Computed values

r²SCAN+rVV10 on r²SCAN geometries run on extra W atom in amorphous SiOₓ with x = 1.5, q = 0, mean over supercells (remark: not checked against measurements; the glass is a bond-switching model; an electronic state is unsure) finished: barrier to diffuse 10 Å from its lowest-energy site = 3.52 eV
DD-PBE0 on r²SCAN geometries run on added Rh atom in borophosphosilicate glass, 3 B + 2 P per 14 Si, q = 0, mean over supercells (remark: not checked against measurements; the glass is a bond-switching model) finished: barrier to diffuse 10 Å from its lowest-energy site = 1.35 eV
r²SCAN+rVV10 on r²SCAN geometries run on interstitially incorporated Ni in amorphous ZrO₂, q = +2, mean over supercells (remark: not checked against measurements; a learned potential made the glass; a lower path may be missing; an electronic state is unsure) finished: barrier to diffuse 10 Å from its lowest-energy site = 3.09 eV
DD-PBE0 on r²SCAN geometries run on an extra Ti atom in amorphous Al3O3N, charge +3, mean over cells (remark: not checked against measurements; a learned potential made the glass; a lower path may be missing; the glass settles at the lowest site, which raises the barrier) finished: barrier to diffuse 10 Å from its lowest-energy site = 3.36 eV